Simulation summary

## orthorhombic Mo3C2 [Pnma, No. 62]
r²SCAN results
density of states within about 0.4 eV of the Fermi level: 0.430 states/eV per atom